crystal  symmetry  method  absorption of a small sphere in water (400 to 700 nm) [μm²/μm³]  absorption of a small sphere in water (700 to 1350 nm) [μm²/μm³]
RuNbTa₆  I4/mmm, #139  r²SCAN  12  4.2